Compound	Symmetry	System	Theory	Work function [eV]
orthorhombic Pd<sub>3</sub>Ni<sub>2</sub>Fe(010) surface	No. 65	-	DFT-r2SCAN	4.67
orthorhombic OsTaB(112) surface	No. 62	-	DFT-r2SCAN	4.76
Tc3Co	P63/mmc	(30-31) surface, no spin	DFT-r2SCAN	4.80
rhombohedral Al<sub>4</sub>NiFe<sub>5</sub>(11-20) surface	No. 160	-	DFT-r2SCAN	4.68